With DFT (r2SCAN), we obtain for TlInZnSiTe4 (I222) (remark: doubtful: the cell and its end members may not have kept one structure) an E_mix (ref. Tl2ZnSiTe4 and In2ZnSiTe4, both I-42m) of 1.368 meV/atom.